Computed values

cubic platinum dialuminide (PtAl2) [Fm-3m], Ti(Pt), chemical potentials bounded by the elemental phases or spontaneous vacancy formation, competing compounds not considered / optB86b-vdW on r2SCAN geometries (remark: not checked against measurements) / heat of solution of bulk titanium at the Pt-rich limit: 4.27 eV / heat of solution of bulk titanium at the Al-rich limit: 1.62 eV
α-cristobalite SiO2(101) with 4.9 single silanols per nm², band of the rock of CH3 bonded to Si (mixed with the antisymmetric Si-C stretch of CH3 bonded to Si; the 2nd highest in wavenumber of 3 such; 2 modes per cell) at the reacting site before the step O-SiMe3* + Si2Cl6 → O-Si(SiCl3)Cl2* + SiMe3Cl (earlier: SiMe3(NMe2) binds at O-H and loses NMe2 as HNMe2; SiCl3 = trichlorosilyl), 1.6 nm² cell / r2SCAN+rVV10 / weight of the assigned motion in the band: 58 %
2H-aluminum nitride, Na(Al), total spin moment of 3 μB in the +1 charge state and 2 μB in the 0 charge state / DD-r2SCAN (remark: the spin is unsure) / (+/0) CTL above the VBM: 1.42 eV / (+/0) CTL below the CBM: 5.23 eV
the aqueous cleavage of the Sn-O bond of SnF3-OSn(OH)3 (a cluster model of SnO2) by H2O2 (keeping its O-O bond), 3 further explicit waters, etchant at 1 mol/L, a path on which the metal first binds the new group / ωB97M-V/C-PCM//B3LYP-D4 (remark: this method missed its lab check; the change with temperature is unreliable; the metal has fewer neighbors than in many solids, so may react far more easily than its film; the metal may hold too few waters; ωB97M-V's barriers on metals are below measured ones; forms with a further bridge, which can be much lower, were left out) / log10 of the per-bond transition state theory rate in s⁻¹ at 80 °C in 1 M etchant: 3.3
wurtzite gallium nitride [P63mc], Fe(i), total spin moment of 4 μB in the +2 charge state and 3 μB in the +1 charge state / DD-r2SCAN (remark: such values missed their lab check) / emission bandwidth at 0 K for electron capture by a center of charge +2: 0.43 eV / emission FWHM at 0 K for hole capture in charge state +1: 0.39 eV
amorphous In-Ga-Zn oxide (In:Ga:Zn = 5:1:6), O atom (bonded to 2 In, 1 Ga and 1 Zn; 2.85 Å from the defect) at an O vacancy with one H 2.7 Å away (charge -1; as H on metal; the missing O was bonded to 1 In and 3 Zn; the metals nearest to the vacant site are Zn at 1.6 Å, Zn at 1.8 Å, In at 2.0 Å, Zn at 2.2 Å and Zn at 3.1 Å) / LAK on r2SCAN geometries (remark: such values missed their lab check; a learned potential made the glass; it may ionize in a larger cell; metals trap two of the electrons, and in HSE06 such forms are almost never as stable as charge +1) / ¹⁷O C_Q: 1.55 MHz
hexagonal tungsten carbide (WC) [P-6m2], Cu randomly substituted for W, W-site fraction 24%, overall site fraction 11.8/100 / r2SCAN on PBEsol geometries / approximate W share of the projected DOS at the Fermi level: 61 % / approximate C share of the projected DOS at the Fermi level: 22 % / approximate Cu share of the projected DOS at the Fermi level: 16 %
reaction H2* → 2 H* on Ni/Si-terminated NiSi(010) (axes b < a < c) / RPBE//rev-vdW-DF2 / energy of the activated complex relative to the reactant in the gas phase: 0.50 eV
monoclinic ordered Ga0.125Al0.875N [Cm], Mn(Ga), alloy with an ordered atomic arrangement / DFT (r2SCAN) / QTAIM charge of the Mn atom with the defect in the +2 charge state: 1.69 e / QTAIM charge of the Mn atom with the defect in the +1 charge state: 1.63 e / QTAIM charge of the Mn atom with the defect in the 0 charge state: 1.50 e / QTAIM charge of the Mn atom with the defect in the -1 charge state: 1.28 e
InF3 (01-12) surface, reaction In* + 3 F* + 3 Htfac(g) → In vacancy + In(tfac)3(g) + 3 HF(g) (tfac = trifluoroacetylacetonate) at a top In atom (originally bonded to 6 F), 1.17 nm² supercell / rev-vdW-DF2//r2SCAN+rVV10 (remark: r2SCAN+rVV10 missed its lab check on which materials etch) / overall reaction energy per removed atom: 2.91 eV
near-interface Ge vacancy in GeO2/Ge(001), site coordinated to 4 Ge in the Ge layer, 3.5 Å from interface 1, Fermi level at the top of the Ge valence band, with respect to elemental Ge / hybrid DFT (HSE06) (remark: one site in one model; a nearby site is lower; a lower state of another sort isn't counted; not converged with the cell's size; not checked against measurements) / E^f (q = 0): 3.28 eV / E^f (q = -1): 3.22 eV
clean Ir(111), band of the antisymmetric deformation of CH3 bonded to C (mixed with the bend of CH bonded to two C and Ru; 2 modes per cell) at the reacting site after the step Ru(EtCp)2 → C14H17Ru* + H* (Ru(EtCp)2 dissociates at a C-H bond of an ethyl's CH3), 1.0 nm² surface cell / r2SCAN+rVV10 (remark: the product may have lower forms) / weight of the assigned motion in the band: 69 %